{"compound": "W2GeSi3(010)", "space_group": "No. 38", "system": "6.9 Å thick", "method": "DFT (PBE)", "surface energy [J/m²]": 2.06}
{"compound": "Al2GaNb3N8", "space_group": "Pm", "method": "rev-vdW-DF2", "energy of mixing from Ga3Nb3N8 and Al3Nb3N8 in the Pm structure [meV/atom]": -0.663}
{"compound": "D022-TiGa3", "space_group": "I4/mmm", "system": "(100) surface, 3.7 Å film", "method": "DFT (PBE)", "work function [eV]": 3.81}
{"compound": "B27 titanium monosilicide(100)", "system": "6.5 Å thick", "method": "DFT (PBE)", "work function [eV]": 2.97}
{"compound": "BePbAsP", "space_group": "R3m", "method": "DFT (r2SCAN)", "remark": "doubtful: the cell and its end members may not have kept one structure", "energy of mixing from BePbAs2 and BePbP2 in the R3m structure [meV/atom]": 23.82}
{"compound": "α-quartz silicon(IV) oxide", "method": "DFT (PBE)", "remark": "doubtful: it includes the strain energy of another functional's geometry", "formation energy [eV per atom]": -2.80, "measured": "formation enthalpy -910.94 kJ/mol (alpha quartz)"}
{"compound": "Cs2PdI6", "space_group": "I4/mmm", "system": "(100) surface, 18.5 Å film", "method": "DFT (r2SCAN)", "computed smallest direct gap [eV]": 0.700}
{"compound": "Pt3Se4Te2", "space_group": "P-3m1", "method": "vdW-DF2", "density of states within about 0.4 eV of the Fermi level [states/eV per atom]": 0.307}
{"compound": "MoSeTe", "space_group": "No. 186", "system": "two-dimensional (2D) nanosheet, 2-layer", "method": "rSCAN", "computed smallest direct gap [eV]": 0.733}
{"compound": "lithium titanosilicate (Li2TiSiO5)", "space_group": "No. 129", "method": "DFT (PBEsol)", "volume [Å³ per atom]": 10.1}
{"compound": "rutile molybdenum(IV) oxide(001)", "system": "4.0 Å thick", "method": "rVV10", "density of states within about 0.2 eV of the Fermi level [states/eV per atom]": 0.297}
{"compound": "dilithium oxide (Li2O)", "space_group": "No. 225", "system": "(311) facet, 12.6 Å thick", "method": "DFT (r2SCAN)", "ionization potential [eV]": 4.40}
{"compound": "Sr2Sc2CAs2", "space_group": "No. 187", "system": "P_{C} defect, 1 of 4 replaced", "method": "DFT (LDA)", "remark": "doubtful: it includes the strain energy of another functional's geometry", "substitution energy [eV]": -3.27}
{"compound": "ZrTiS4", "space_group": "No. 164", "system": "v_{Zr}⁰ defect, 24-atom simulation cell, +1% equibiaxial strain parallel to (0001)", "method": "PBE+D3(BJ)", "mean outward shift of the defect site's first shell of neighbours [Å]": -0.039, "largest shift of a host atom [Å]": 0.045}
{"compound": "ZrAs", "space_group": "Fm-3m", "system": "neutral Zr interstitial, 32-atom cell", "method": "DFT (LDA)", "density of states within about 0.4 eV of the Fermi level [states/eV per atom]": 0.556}
{"compound": "GeAsSe", "system": "two-dimensional (2D) nanosheet", "method": "DFT (PBEsol)", "electron affinity [eV]": 3.79}